Compound; System; Theory; Remark; ¹⁷O QCC (C_Q) [MHz]; Asymmetry parameter of the nuclear quadrupole interaction
a-InGaZnO4 (cooling rate 270 K/ps); "O atom (bonded to 3 In; 2.84 Å from the defect) at interstitial H (charge -1; as H on metal; nearest metals In at 1.8 Å, In at 1.9 Å, In at 2.6 Å, Zn at 3.2 Å and In at 3.6 Å)"; r2SCAN meta-GGA; "such values missed their lab check; a learned potential made the glass; usually not the lowest form at this charge"; 4.33; 0.28